First-principles data

- Cu2FeSnS4 [Fmm2]: PBE largest spin moment on one atom 3.101 μB
- YLuAl2O6 [P-3m1], +1.2% uniaxial deformation along [0001]: r2SCAN volume 11.6 Å³ per atom
- Sc3InGa2N6 [Cm]: r2SCAN+rVV10 theoretical band gap 1.80 eV
- HfSeTe, ultrathin sheet, strained +6% along both in-plane axes: PBEsol lowest optical phonon at the zone centre (negative if imaginary) 80.79 cm⁻¹